{"compound": "anatase TiO2", "space_group": "I4_1/amd", "method": "r²SCAN", "remark": "doubtful: it includes the strain energy of another functional's geometry", "energy difference ΔE with respect to the Pbcn phase [meV/atom]": -7.81}
{"compound": "orthorhombic In2O3", "space_group": "Pnma", "method": "LDA (VWN)", "remark": "doubtful: it includes the strain energy of another functional's geometry", "energy difference ΔE with respect to the Pbcn phase [meV/atom]": 180.1}